Calculated properties

a shorted capacitor of polar (Pca21) Hf0.5Zr0.5O2 (111) between Ir(111) electrodes (6 cation planes thick, ordered alloy, fcc Ir strained to fit the film, abrupt single-domain model, polarization counted from cubic fluorite, with 1/2 O removed and 1/2 N added for each outermost cation at its top interface) was studied in LDA on r2SCAN+rVV10 geometries (remark: not checked against measurements; such voltages were far off in lab checks, mostly with the wrong sign), where its built-in voltage Vbi (top minus bottom electron barrier, D = 0) equals -0.28 V.
Within r2SCAN+rVV10, a ferroelectric Pca2_1 Hf0.5Zr0.5O2(001) film sandwiched between Ti-terminated TiN(111) electrodes under short-circuit conditions (8 cation planes thick, ordered alloy, rock-salt TiN strained to fit the film, abrupt single-domain model, polarization counted from cubic fluorite, with W in place of the metal of the electrode's first plane at its top interface) (remark: not checked against measurements; such voltages were far off in lab checks, mostly with the wrong sign) is found to have a built-in voltage Vbi (top minus bottom electron barrier, D = 0) of 0.81 V.
a shorted capacitor of wurtzite Al0.67Sc0.33N (0001) between Mo(110) electrodes (8 cation planes thick, ordered alloy with zigzag chains of the rarer cation, bcc Mo strained to fit the film, abrupt single-domain model, with Hf in place of all the outermost cations at its top interface) was studied in r2SCAN+rVV10 (remark: not checked against measurements; such voltages were far off in lab checks, mostly with the wrong sign), where its built-in voltage Vbi (top minus bottom electron barrier, D = 0) equals -0.16 V.